RPA@r2SCAN predicts that NaRhTe2 (space group #166) has a heat of formation of -0.66 eV per atom.
PBEsol gives CdAsS2Br (space group C2/m) (remark: doubtful) an orientationally averaged electronic relative permittivity ε_r,∞ of 9.334 and a polarization-averaged long-wavelength refractive index of 3.055.
LDA predicts that TaV3Rh4 (space group #139) (remark: doubtful: it includes the strain energy of another functional's geometry) has a heat of formation of -0.37 eV per atom.
HISS gives Fe2Pd (space group #65) an atomic volume of 14.4 A^3/atom.
revTPSS predicts that rubidium aluminate (space group #122) has an electron band mass of 0.38 m_0.
PBEsol gives LiSi2Sb3 (space group Imm2) a Θ_D (elastic) of 221.1 K.
GAM predicts that In4N2PSb (space group #156) (ε_biax = -1% in the (0001) plane) has an average of the two in-plane principal stresses (tension taken as positive) of -0.962 GPa.
DD-RSH-CAM predicts that Ca3W2O9 (space group #166) has a calculated band gap of 4.91 eV.
r2SCAN predicts that BaZnH2O2At2 (space group #8) (remark: without LO-TO splitting) has a highest phonon wavenumber at q = 0 (without LO–TO splitting) of 3743 cm-1.
MACE-MPA-0 (machine-learned potential) gives RbNaSe (space group #129) a bulk elastic modulus of 20 GPa.
PET-MAD-S 1.6 (machine-learned potential) gives Ta2TiCo9 (space group #164) (ε_biax = -3% in the (0001) plane) (remark: without LO-TO splitting) a highest phonon wavenumber at q = 0 (without LO–TO splitting) of 329 cm-1.
HSE06 gives LiCd2GaS4 (space group #121) (in the LiZn2GaS4 lattice) a calculated E_g^dir of 3.471 eV.
PBEsol predicts that BaSr2CaZn (space group #123) has an electronic DOS in a window of about ±0.2 eV centered on the Fermi energy of 1.290 states/eV per atom, a modulus of rigidity (Hill average) of 8.06 GPa, a modulus of elasticity (Hill average) of 20.83 GPa, an elastic constant C11 of 28.88 GPa, an elastic constant C12 of 10.50 GPa and an elastic constant C13 of 10.15 GPa.
PET-OMat-S (machine-learned potential) predicts that ZrTa2Mo6 (space group P-31m) (remark: without LO-TO splitting) has a highest phonon wavenumber at q = 0 (without LO–TO splitting) of 215 cm-1.
HSE06 predicts that monoclinic zinc tungstate (ε_[001] = -1.2%, uniaxial) has a calculated E_g^dir of 4.455 eV.
r2SCAN predicts that Ba2NF (space group #166) (ε_biax = +1.6% in the (0001) plane) (remark: doubtful) has an orientationally averaged electronic relative permittivity ε_r,∞ of 4.840 and a polarization-averaged long-wavelength refractive index of 2.200.